{"compound": "NbRu2RhAl2", "space_group": "No. 99", "system": "Ni-on-Ru substitution (8-fold site), 1 of 8 replaced", "method": "r2SCAN meta-GGA", "density of electronic states g(E) within roughly 0.4 eV on either side of the Fermi level [states/eV per atom]": 0.446}
{"compound": "NaUO4", "space_group": "No. 166", "system": "neutral U vacancy, calculated in a cell of 24 atoms", "method": "DFT (PBEsol)", "remark": "doubtful", "density of electronic states g(E) within roughly 0.4 eV on either side of the Fermi level [states/eV per atom]": 0.559, "DOS spin polarization near EF [%]": -8.81, "M_tot per cell [μ_B]": 7.695}